Simulation summary

formula & symmetry & case & functional & result & experiment \\
\hline
Ag$_2$Fe$_2$TeSe$_3$ & C2 & - & r2SCAN meta-GGA & density 5.68 g/cm³; cohesion energy 3.37 eV per atom & - \\
Ba2Fe5O10 & R-3m & - & r2SCAN meta-GGA & density 5.36 g/cm³; decomposition energy (negative if stable) 110 meV/atom; cohesion energy 5.23 eV per atom & - \\
Ag2AuIn5Bi & P3m1 & - & r2SCAN meta-GGA & density 8.85 g/cm³; decomposition energy (negative if stable) 46 meV/atom; cohesion energy 2.71 eV per atom; DOS at the Fermi level 0.36 per eV per atom & - \\
(H$_{3}$O)H$_{3}$PO$_{4}$(H$_{2}$PO$_{4}$) & P1 & spin-unpolarized & r²SCAN+rVV10 & density 1.88 g/cm³; cohesion energy 4.24 eV per atom & H3PO4(H2O)0.5 (alloy, P21/c): density 1.98 g/cm³ (single crystal, X-ray density) \\
Na$_{2}$P$_{3}$ & Fmmm & - & r²SCAN+rVV10 & density 2.15 g/cm³; decomposition energy (negative if stable) 26 meV/atom; cohesion energy 3.00 eV per atom & - \\
Rb$_{5}$Sc$_{3}$Mo$_{2}$S$_{10}$ & C2/m & - & r²SCAN+rVV10 & density 3.85 g/cm³; decomposition energy (negative if stable) 48 meV/atom; cohesion energy 4.58 eV per atom & - \\
BiMnRuO6 & P312 & - & r2SCAN meta-GGA & density 6.99 g/cm³; decomposition energy (negative if stable) -50 meV/atom; cohesion energy 4.70 eV per atom & - \\
ε-ferric oxyhydroxide & - & - & r2SCAN meta-GGA & density 4.46 g/cm³; decomposition energy (negative if stable) 7 meV/atom; cohesion energy 4.61 eV per atom & FeO(OH) (goethite, Pnma): density 4.28 g/cm³ (specific gravity) \\
RbGd$_{2}$CuSe$_{4}$ & Cmcm & - & DFT (PBE) & density 5.90 g/cm³; decomposition energy (negative if stable) -28 meV/atom; cohesion energy 4.30 eV per atom & - \\
Ruddlesden-Popper Sr$_{3}$Fe$_{2}$O$_{6}$ & - & - & r²SCAN+U & density 5.14 g/cm³; decomposition energy (negative if stable) -19 meV/atom & - \\
MnNiIr & Imm2 & - & DFT (PBE) & density 13.55 g/cm³; decomposition energy (negative if stable) 75 meV/atom; cohesion energy 5.47 eV per atom; DOS at the Fermi level 1.06 per eV per atom & - \\
RbMgMnSb$_{2}$ & P4$_{2}$22 & - & r2SCAN meta-GGA & density 4.28 g/cm³; decomposition energy (negative if stable) 43 meV/atom; cohesion energy 2.65 eV per atom; DOS at the Fermi level 0.24 per eV per atom & - \\
ordered In$_{0.5}$Al$_{0.5}$SiO$_{3}$ & P$\bar{1}$ & - & r2SCAN meta-GGA & density 3.08 g/cm³; cohesion energy 5.99 eV per atom & - \\
RbMnP & P4/nmm & - & DFT (PBE) & density 3.11 g/cm³; decomposition energy (negative if stable) -18 meV/atom; cohesion energy 3.15 eV per atom; DOS at the Fermi level 0.39 per eV per atom & - \\
Zr$_{2}$Ni$_{2}$In & P4/mbm & - & r2SCAN meta-GGA & density 8.04 g/cm³; decomposition energy (negative if stable) -73 meV/atom; cohesion energy 5.16 eV per atom; DOS at the Fermi level 0.56 per eV per atom & - \\
CaPt2Ge2 & P4/nmm & - & r2SCAN meta-GGA & density 10.13 g/cm³; cohesion energy 5.04 eV per atom; DOS at the Fermi level 0.47 per eV per atom & - \\
La$_{3}$NbO$_{7}$ & Cmcm & - & r2SCAN meta-GGA & density 6.27 g/cm³; decomposition energy (negative if stable) -33 meV/atom; cohesion energy 7.04 eV per atom & - \\
double perovskite Ca$_{2}$CrOsO$_{6}$ & - & - & r²SCAN+U & density 6.23 g/cm³; decomposition energy (negative if stable) -31 meV/atom & - \\
Rb2HgPtF6 & Fm-3m & - & r2SCAN meta-GGA & density 5.51 g/cm³; decomposition energy (negative if stable) 133 meV/atom; cohesion energy 3.33 eV per atom & - \\
Ca$_{2}$Os$_{2}$Si$_{2}$B & I4/mmm & - & r2SCAN meta-GGA & density 6.95 g/cm³; decomposition energy (negative if stable) 104 meV/atom; cohesion energy 5.57 eV per atom; DOS at the Fermi level 0.39 per eV per atom & - \\
petedunnite (CaZnSi2O6) & C2/c & - & r2SCAN meta-GGA & density 3.85 g/cm³; decomposition energy (negative if stable) 10 meV/atom; cohesion energy 5.87 eV per atom & - \\
ordered Cs$_{0.5}$Li$_{0.5}$Cl & C2/c & - & DFT (PBE) & density 2.78 g/cm³; decomposition energy (negative if stable) 0 meV/atom; cohesion energy 3.24 eV per atom & - \\
LaRh$_{2}$Sn$_{2}$ & P4/nmm & - & r2SCAN meta-GGA & density 8.86 g/cm³; decomposition energy (negative if stable) -19 meV/atom; cohesion energy 5.08 eV per atom; DOS at the Fermi level 0.63 per eV per atom & - \\
V$_{2}$OSe$_{2}$ & I4/mmm & - & r2SCAN meta-GGA & density 4.77 g/cm³; decomposition energy (negative if stable) 62 meV/atom; cohesion energy 4.94 eV per atom; DOS at the Fermi level 0.40 per eV per atom & - \\
La2CoPtO6 & P21/c & - & r²SCAN+U & density 8.25 g/cm³; decomposition energy (negative if stable) -37 meV/atom & - \\
Ba2ReTcO6 & P4/mmm & - & r2SCAN meta-GGA & density 8.27 g/cm³; cohesion energy 5.86 eV per atom & - \\
YTaSiO$_{6}$ & P$\bar{1}$ & - & DFT (PBE) & density 5.84 g/cm³; decomposition energy (negative if stable) 52 meV/atom; cohesion energy 7.01 eV per atom & - \\
PtZnGa & F$\bar{4}$3m & - & r2SCAN meta-GGA & density 10.61 g/cm³; decomposition energy (negative if stable) 35 meV/atom; cohesion energy 3.87 eV per atom; DOS at the Fermi level 0.37 per eV per atom & - \\
Cs2PtCr2S4 & Cmme & - & DFT (PBE) & density 4.59 g/cm³; cohesion energy 3.86 eV per atom & - \\
high-temperature clinopyroxene LiCrSi$_{2}$O$_{6}$ & - & - & DFT (PBE) & density 3.34 g/cm³; decomposition energy (negative if stable) 28 meV/atom; cohesion energy 5.84 eV per atom & - \\
Hf$_{2}$PS$_{2}$ & R$\bar{3}$m & - & r²SCAN+rVV10 & density 7.36 g/cm³; decomposition energy (negative if stable) 37 meV/atom; cohesion energy 6.24 eV per atom; DOS at the Fermi level 0.27 per eV per atom & - \\
TlNi$_{2}$Se$_{3}$ & R$\bar{3}$m & - & DFT (PBE) & density 6.86 g/cm³; decomposition energy (negative if stable) 5 meV/atom; cohesion energy 3.57 eV per atom & - \\